Q: What does r2SCAN give for O-site vacancy in an amorphous InGaZnO4 model cooled at 3 K/ps (structure 5, 168 atoms per cell) (remark: a learned potential made the glass; not checked against measurements)?
A: The long-range migration enthalpy E_m from the ground-state site, q = +2 is 1.63 eV.